First-principles data

formula  symmetry  case  method  remark  result
dissociation of Ti(cyclo[CCHCHCHCH])* into Ti* and cyclo[CCHCHCHCH]* on the Si/Ti-terminated Ti5Si3(0001) surface  -  -  rev-vdW-DF2  this method puts whole depositions too far uphill; the program warned about an electronic state  reaction energy at infinite separation of the adsorbed species 0.32 eV
hexagonal tantalum disilicide (TaSi2)  No. 180  C40 structure, (0001)[-12-10] shear, all other stress components relaxed  r2SCAN  -  strain along the plane normal under 1.4% shear 0.0 %; strain along the plane normal under 3.5% shear 0.1 %; strain along the plane normal under 7% shear 0.3 %; strain along the plane normal under 10.5% shear 0.6 %; strain along the plane normal under 14% shear 1.1 %; strain along the plane normal under 17.5% shear 1.7 %
amorphous InZnO_x (In/Zn = 5/1)  -  O atom (bonded to 3 In and 1 Zn; to 2 In and 1 Zn without the defect; 3.17 Å from the defect) at interstitial H (charge -1; as a hydroxyl; nearest metals Zn at 2.4 Å, Zn at 2.4 Å, Zn at 2.5 Å, In at 2.5 Å and In at 3.1 Å)  LAK on r2SCAN geometries  such values missed their lab check; a learned potential made the glass; metals trap two of the electrons, and in HSE06 such forms are almost never as stable as charge +1; includes a lasting rearrangement of the glass  oxygen-17 quadrupolar coupling C_Q -1.77 MHz
Si dangling-bond center (•Si≡N3) with its Si replaced by As near the interface between SiO2 and the underlying Si3N4  -  distance from interface 1 into the amorphous Si3N4: 6.8 Å  HSE06  one site in one model; a metastable level; the glass itself may hold the carrier; this method missed its lab check  thermodynamic transition level ε(+2/+1) relative to the valence band maximum of amorphous Si3N4 0.87 eV; thermodynamic transition level ε(+1/0) relative to the valence band maximum of amorphous Si3N4 0.16 eV
bare rutile TiO2(110)  -  ordered monolayer of the sulfonic acid C18H38O3S (R-SO3H → RSO3* + H*, R = octadecyl, H* on a surface anion), 3.49 molecules per nm², 2 per cell  rev-vdW-DF2  this kind of calculation missed its lab check; sensitive to the slab's thickness; such changes were mostly too negative  change in work function after coating, taken as the vacuum-level step with band bending neglected -0.70 eV
amorphous InGaZnO_x (In/Ga/Zn molar ratio 1/4/1)  -  O atom (bonded to 2 Ga and 1 Zn; 2.89 Å from the defect) at an O vacancy holding one H (charge -1; as H on metal; the missing O was bonded to 1 In, 1 Ga and 2 Zn; nearest metals Zn at 1.9 Å, Zn at 2.0 Å, Ga at 2.2 Å, In at 2.2 Å and Ga at 3.4 Å)  r2SCAN  not checked against measurements; a learned potential made the glass; metals trap two of the electrons, and in HSE06 such forms are almost never as stable as charge +1; includes a lasting rearrangement of the glass; without the cell's charged background, about 0.2 eV higher per unit of positive charge; with the core hole its sign may differ  O 1s binding energy shift without final-state effects, relative to the O average in the defect-free film 0.18 eV; O 1s binding energy shift in the initial-state approximation, relative to the same atom without the defect 0.09 eV
wurtzite zinc oxide  No. 186  strontium at the zinc position (Sr_Zn), neutral, defect concentration 1 × 10²⁰ cm⁻³  r2SCAN + T-matrix and Boltzmann transport  this method missed its lab check  in-plane (⊥ c) lattice thermal conductivity at 300 K 28.8 W/(m·K); lattice thermal conductivity along the c axis at 300 K 31.5 W/(m·K)
a Si dangling bond (backed by two N and one O) with As in place of the Si near the interface of Si4O5N2 on Si(001)  -  4.1 Å into the amorphous Si4O5N2 from interface 1  r2SCAN  one site in one model; shallow levels aren't counted  q for all EF within the Si band gap 0.00 e
C vacancy near the interface of a SiO2 layer on 4H-SiC(1-100)  -  distance to interface 2: 2.1 Å, within 4H-SiC, site coordination: 4 Si  HISS  one site in one model; the defect moves or rebonds away from this site; the same calculation in HSE06 missed its lab check  Fermi level above the 4H-SiC VBM at which charge states +2 and +1 have equal formation energy 1.98 eV; Fermi level above the 4H-SiC VBM at which charge states +1 and 0 have equal formation energy 2.74 eV
reactant complex of the gas-phase abstraction Cu(hfac)(vtms) + OH → Cu(Si(CH2)(CH3)2(CHCH2))(hfac) + H2O  -  doublet; hfac: hexafluoroacetylacetonate, vtms: vinyltrimethylsilane, SiC5H12  ωB97X-D3(BJ)  -  relative entropy at 298 K and 1 bar (vs. separated reactants) -142.2 J/(mol K); d(Cu–O) of the additional bond between the reactants 1.81 Å; Mayer bond index of the additional Cu–O bond joining the two reactants 0.98; Hirshfeld group charge Q of the atoms originating from the first reactant 0.34 e; net spin population (α − β) on the first reactant moiety 0.84
(001) surface of SnF4  -  reaction Sn* + F* + Zn(C2H5)2(g) → Sn(C2H5)* + ZnF(C2H5)(g) at a top Sn atom (originally bonded to 6 F), A = 1.65 nm² per surface cell  HSE06-D3(BJ)//r2SCAN+rVV10  not checked against measurements  reaction energy of the ligand's uptake -1.39 eV
rhenium interfacial diffusion at the coincidence-lattice interface of Ru(0001) against Ti-terminated TiN(111)  -  surface cell ratio 16:13, misorientation 13.9°, ε1 = 0.3% and ε2 = 0.3% in TiN  r2SCAN  this method missed its lab check; an idealized interface  relative energy of substitutional Re, referenced to the most stable Re state there 0.00 eV; energy of the Re_Ru–V_Ru pair relative to the most stable Re state there 1.71 eV
wurtzite AlN  P63mc  B on Al's site next to B on Al's site, charge -1, spin 1/2, about C1 symmetry, nucleus: Al with 4 N at 1.88 to 1.93 Å, 2.47 Å from the atom with the most spin  DD-PBE0 on HSE06 geometries  this charge is never the stable one  ²⁷Al CQ -2.09 MHz; net unpaired spin inside the atomic Voronoi polyhedron 0.069 electrons
vacancy-compensated Gd-doped HfO2 in the antipolar Pbca structure, 6.25% Gd on cation sites, 1.56% V_O on O sites  -  polar-phase (001) in-plane lattice, ε∥ = -2%, this phase in its lowest-energy epitaxial orientation, single quasirandom Hf30Gd2O63 supercell  HSE06 on r2SCAN+rVV10 geometries  not checked against measurements; 4f levels left out  ΔE_HOMO relative to the polar Pca2_1 film, aligned at the anions -0.14 eV; conduction-band-minimum shift from the polar Pca21 film's value, anion-aligned 0.50 eV
amorphous Ta2O5 with 4.7 OH per nm²  -  Ta atom (in C8H24N4Ta; bonded to 4 N, and to 2 O of the surface) of the adsorbed product of the step O-H* + Ta(NMe2)5 → O-Ta(NMe2)4* + HNMe2, coverage 0.79 per nm²  PBEsol ΔSCF on r2SCAN+rVV10 geometries  its lab check passed, but had no case like this; one small patch, and a learned potential made the glass; the surface is metastable, as it has a lower form; the product may have lower forms; less sure for a transition metal in a compound  tantalum 4f7/2 core-electron binding energy shift (ΔCEBE) from the same level in the substrate -1.66 eV
Zn in place of Si near the interface of amorphous SiO2 atop amorphous InGaZnO4 in model 2  -  0.9 Å deep in the a-SiO2 layer measured from interface 2, bonded to 4 O  HSE06  one site in one model  integrated spin density in charge state -2 0.00 μB; minimum bond length at the Zn atom (Zn–O bond), charge state -2 1.862 Å; partial charge of the zinc atom from intrinsic atomic orbitals, charge state -2 1.52 e
the gas-phase dissociative electron attachment e⁻ + SbCl2(NEt2) → SbCl2 + NEt2⁻  -  -  B2GP-PLYP-D3(BJ)//ωB97X-D3(BJ)  not checked against measurements  reaction threshold energy from thermochemistry at 0 K 1.78 eV
amorphous InZnO_x (In/Zn = 1/5)  -  O atom (bonded to 4 Zn at 1.94 to 2.02 Å) (the higher in coupling of 2 such), sample 4, generated by quenching, no defect introduced  r2SCAN with semicore states  such values missed their lab check; a learned potential made the glass  oxygen-17 quadrupolar coupling C_Q 1.34 MHz
Si replacing Ga near the interface of an amorphous HfO2 layer on amorphous InGa3Zn2O8  -  0.6 Å deep in the a-InGa3Zn2O8 layer measured from interface 2, bonded to 4 O  TASK  one site in one model; shallow levels aren't counted  stable charge state q for any EF in the a-InGa3Zn2O8 gap 1 e
bare Mo(110)  -  band of the symmetric Mo-C stretch of CH2 bonded to two Mo and O (mixed with the skeletal bend at O bonded to C and two Mo; skeletal bend at Mo bonded to C and 10 Mo; one mode per cell) at the reacting site after the step OMe* → H2C=O* + H* (earlier: OMe is adsorbed alone), 1.1 nm² cell  r2SCAN+rVV10  not checked against measurements; the product may have lower forms  out-of-plane IR intensity per cell 0.0 km/mol
out-diffusion of S toward the Al-terminated γ-TiAl(110) surface  -  indices of the four-atom cell, 1.5 S atoms/nm², from its most stable site up to 2.15 Å deep to that on the surface  rev-vdW-DF2  not checked against measurements; metastable, as a structure with a displaced host atom lies lower; the saddle leads to a state with a displaced host atom  effective barrier for the overall process, ZPE not included 0.79 eV; barrier zero-point correction ΔZPE -0.03 eV; pre-exponential factor at 300 °C 9.6e+12 s⁻¹
cubic gold (Au)  No. 225  F–vacancy complex, F neighboring 12 Au, incl. vacancy formation, μ_F from HF with H2 as product  RPBE on rescaled r2SCAN geometries  not checked against measurements; it has a very soft mode at the vacancy, so its vibrations are rough  E_sol incl. r2SCAN ZPE 1.87 eV
surface reaction SiH2I2* → SiHI2* + H* over PtSi(011), Si-terminated, axes b < a < c, with a preadsorbed F density of 10.1 per nm²  -  lateral cell area: 1.58 nm²  harmonic transition-state theory on r2SCAN+rVV10//rev-vdW-DF2  the same calculation in rev-vdW-DF2 missed its lab check on clean surfaces' barriers; the layer has a lower arrangement that the search missed; the surface itself rearranges; counts from the reactant's rearranged layer; the top may be too high, as its layer is in a higher form than the reactant's; may include a further rebuilding of the surface; any barrier to entering the layer is left out  log₁₀ of the reaction probability per gas-surface collision at 300 °C, without blocking by the layer -3.2
H_i in a-In-Y-O (In:Y = 5:1)  -  average over sites  DD-PBE0  a learned potential made the glass; not checked against measurements  Em,min for one proton hop to another O, q = +1 0.68 eV
reaction TeH(NiPr2)(g) + e⁻ → TeH(g) + NiPr2⁻(g)  -  -  CCSD(T)//ωB97X-D3(BJ)  not checked against measurements  reaction threshold energy from thermochemistry at 0 K 0.81 eV
adsorbate-free Al (111) facet  -  surface Al atom (bonded to 6 Al, and to C of the adsorbate; 0.6 Å above the adsorbate-free surface's top heavy atom) beside the adsorbed product of the step GaMe3 → GaMe2* + Me*, areal coverage of 0.91 per square nanometer  PBEsol ΔSCF on r2SCAN+rVV10 geometries  its lab check passed, but had no case like this; the product may have lower forms  Al 2p3/2 core-level binding energy relative to EF (calibrated against one experimental peak) 72.62 eV; aluminum 2p3/2 core-electron binding energy shift (ΔCEBE) from the same level in the substrate -0.02 eV
monoclinic ZrO2  P21/c  F on O's site next to Sr on Zr's site, charge 0, spin 1/2, on the O site with 3 Zr at a mean 2.09 Å, about C1 symmetry, nucleus: Zr with 7 O at 2.05 to 2.25 Å, 3.12 Å from the atom with the most spin  DD-PBE0 on HSE06 geometries  this charge is never the stable one; the isotropic part lacks core polarization  ⁹¹Zr anisotropic hyperfine coupling constant b (A∥ = a + 2b) 0.15 MHz
initially bare rutile SnO2(110) surface at HF coverage of 0.8 nm⁻²  -  A = 1.29 nm² per surface cell  r2SCAN+rVV10  sensitive to the slab's thickness  number of broken back bonds per cell 0
cation-codoped polar orthorhombic ZrO2 containing Ge (3.12% of cation sites) and Ti (3.12% of cation sites)  -  σ = 0, Zr30GeTiO64 SQS (one configuration), homogeneous P reversal through Pbcm, O anions traversing the metal planes  PBEsol  not checked against measurements  transition-state energy for polarization switching, relative to the initial polar state 131.7 meV per formula unit; end-point energy difference of the switching path (final minus initial) at fixed dopant arrangement -0.3 meV per formula unit; Psp (half the switching charge along c) 71.8 μC/cm2
otherwise adsorbate-free GaAs(110) surface  -  reaction H* + H* → H2(g) (recombinative desorption) at two bonded surface atoms (Ga-H and Bi-H), lateral cell area of 1.35 nm²  ωB97M-V//r2SCAN+rVV10  not checked against measurements  reaction energy with products at infinite separation -0.39 eV; ΔE_rxn (adsorbed products, before desorption) -0.51 eV; desorption energy of the gas-phase product 0.11 eV
diamond cubic Si  Fd-3m  Pt on Si's site next to Te on Si's site, net spin 0 μB at charge +2 and 1 μB at charge +1  r2SCAN  such values missed their lab check  emission linewidth at 0 K for electron capture by the +2 charge state 0.06 eV
bare (0001)-oriented Ru  -  band of the Ru-Ti stretch of Ti bonded to three Cl and Ru (mixed with the Ti-Cl stretch of Cl bonded to two Ru and Ti; one mode per cell) at the reacting site after the step TiCl4 → TiCl3* + Cl*, A_cell = 1.0 nm²  r2SCAN+rVV10  not checked against measurements; the product may have lower forms  out-of-plane IR intensity per cell 3.3 km/mol